[r2SCAN] VPt (P4/nmm): density of states within about 0.2 eV of the Fermi level = 0.775 states/eV per atom, mean Fermi velocity = 3.771 10⁵ m/s
[optB88-vdW] HgBe2SeTe2 (C222): density of states within about 0.2 eV of the Fermi level = 0.039 states/eV per atom
[SevenNet-l3i5 (machine-learned potential)] MoP2 (Cmc21): energy of formation = -0.57 eV per atom
[LDA] CaCrH6 (R-3) (remark: doubtful: it relaxed to a cell whose proportions differ from the given one's by over 8%): energy of formation = -0.18 eV per atom
[HSE06] BeRuSi (I4mm): energy of formation = -0.75 eV per atom
[PBEsol] Cs2K2Mg4Sb3As (I4mm): energy of formation = -0.61 eV per atom
[r2SCAN] Rb4NaLiB2P4 (Cm), at the lattice parameters of K4NaLiB2P4: mean distance to the nearest neighbour = 2.385 Å, mean distance from the Rb site to its first shell of neighbours = 3.479 Å
[r2SCAN] Sr3TiAl2O9 (P-3m1): lattice constant a = 5.423 Å, lattice constant c = 6.651 Å, density = 4.987 g/cm³, mean distance to the nearest neighbour = 2.065 Å, shortest distance from Sr to its first shell of neighbours = 2.701 Å, longest distance from Sr to its first shell of neighbours = 2.732 Å
[PET-OMAD-S (machine-learned potential)] Zn7BeSe7Te (P3m1): energy of formation = -0.62 eV per atom
[PBEsol] Bi2Ir2O7 (Fd-3m): volume = 12.4 Å³ per atom
[GW (G₀W₀@r2SCAN)] K2TeBrCl5 (I4mm), +2.4% [100] uniaxial strain: calculated smallest direct gap = 4.311 eV
[rVV10] C6H12N2O8 (P-1), external pressure of 6 GPa: calculated band gap = 3.69 eV